{"formula": "NbZrSe₂Te₂", "sg": "P2/m", "xc": "rev-vdW-DF2", "density of states within about 0.2 eV of the Fermi level [states/eV per atom]": 0.539}
{"formula": "Ta-Ni-Ir compound Ta₄NiIr₇", "sg": "C2/m", "xc": "MACE-MPA-0 (machine-learned potential)", "shear modulus (Hill average) [GPa]": 142.2, "Young's modulus (Hill average) [GPa]": 371.9, "highest zone-centre vibration of the computed cell [cm⁻¹]": 192.9, "energy of mixing from TaIr2 and TaNi2 in the Cmmm structure [meV/atom]": -13.12, "Poisson's ratio (Hill average)": 0.308, "longitudinal speed of sound in a polycrystal [km/s]": 5.139}
{"formula": "Hg3Zn5S5Se3", "sg": "P3m1", "case": "+2.4% biaxial strain in the (0001) plane, other dimensions held", "xc": "DFT (PBEsol)", "energy relative to the unstrained cell [meV/atom]": 10.61, "mean in-plane stress, positive in tension [GPa]": 2.993}
{"formula": "Co-Al compound CoAl₃", "sg": "P6₃/mmc", "xc": "PET-OMat-S (machine-learned potential)", "energy of formation [eV per atom]": -0.40, "observed": "CoAl3 (phase not stated): formation enthalpy -36.4 kcal/mol, or -0.395 eV/atom (298 K)"}
{"formula": "ZnSc₂GeO₆", "sg": "R3", "xc": "SevenNet-0 (machine-learned potential)", "volume [Å³ per atom]": 11.2}
{"formula": "RhPTe", "sg": "P213", "xc": "DFT-LDA", "volume [Å³ per atom]": 17.8}
{"formula": "silver silicide (Ag₃Si)", "sg": "Cmmm", "xc": "BEEF-vdW", "volume [Å³ per atom]": 17.8}
{"formula": "GaIn₂As₂P", "sg": "Cm", "xc": "DFT (PBEsol)", "bulk modulus [GPa]": 63}
{"formula": "Hg₄Zn₂TeSe₅", "sg": "Cm", "xc": "M06-HF", "theoretical band gap [eV]": 5.64}
{"formula": "Mg3Ge2CN6", "sg": "C2/m", "xc": "DFT (PBEsol)", "remark": "doubtful: the cell and its end members may not have kept one structure", "energy of mixing from MgCN2 and MgGeN2 in the R-3m structure [meV/atom]": 353.0}
{"formula": "barium strontium calcium oxide (Ba₂SrCaO₈)", "sg": "Immm", "xc": "HSE06 hybrid DFT", "remark": "doubtful: it includes the strain energy of another functional's geometry", "energy of mixing from BaSrO4 and BaCaO4 in the Cmmm structure [meV/atom]": -4.999}
{"formula": "Y-Mg-Zn-Al compound YMgZnAl", "sg": "F4̄3m", "case": "at 1.5 GPa", "xc": "HSE06 hybrid DFT", "volume [Å³ per atom]": 20.1}
{"formula": "ordered Sr₀.₅Ca₀.₅I₂", "sg": "P2/m", "case": "+1% biaxial strain in the (100) plane", "xc": "r2SCAN+D3(BJ)", "energy relative to the unstrained cell [meV/atom]": 0.817, "mean in-plane stress, positive in tension [GPa]": 0.301}
{"formula": "tungsten aluminum oxide (WAlO₄)", "sg": "Cmmm", "case": "-4.5% uniaxial strain along [001]", "xc": "HSE06 hybrid DFT", "density of states within about 0.2 eV of the Fermi level [states/eV per atom]": 0.084, "energy relative to the unstrained cell [meV/atom]": 27.89, "uniaxial stress, positive in tension [GPa]": -20.82}
{"formula": "Rb3AsO4", "sg": "P63", "xc": "SevenNet-0 (machine-learned potential)", "bulk modulus [GPa]": 8}
{"formula": "cesium zinc bismuth arsenide (CsZn₄BiAs₂)", "sg": "P4/mmm", "case": "+1% uniaxial strain along [001]", "xc": "DFT (PBEsol)", "remark": "without LO-TO splitting", "top optical phonon [cm⁻¹]": 209}
{"formula": "SnZn₂Se₃S", "sg": "Cm", "xc": "DFT (PBEsol)", "bulk modulus [GPa]": 36}
{"formula": "In4AlPSb4", "sg": "R3m", "xc": "DFT (PBEsol)", "density of states within about 0.2 eV of the Fermi level [states/eV per atom]": 0.048}
{"formula": "Sn2GeSi", "sg": "Pmm2", "case": "-0.75% uniaxial strain along [010]", "xc": "r2SCAN meta-GGA", "longest distance from Sn to its first shell of neighbours [Å]": 2.773, "mean transverse strain [%]": 0.167}
{"formula": "cobalt zirconium germanide (Co₂ZrGe₂)", "sg": "I4/mmm", "case": "+0.8% biaxial strain in the (110) plane", "xc": "optB88-vdW", "density of states within about 0.2 eV of the Fermi level [states/eV per atom]": 0.646}
{"formula": "strontium scandium oxide (Sr₂Sc₂O₅)", "sg": "P4/mmm", "xc": "SCAN+rVV10", "mean electron mass [electron masses]": 0.75}
{"formula": "VCo3S4", "sg": "P-43m", "xc": "r2SCAN meta-GGA", "volume [Å³ per atom]": 16.6}
{"formula": "TiSn₄S₄Se₆", "sg": "P3m1", "xc": "r2SCAN+D3(BJ)", "theoretical band gap [eV]": 0.59}
{"formula": "Cd-Ir-Au compound Cd₃IrAu₂", "sg": "P4/mmm", "xc": "HSE06 hybrid DFT", "energy of formation [eV per atom]": -0.07}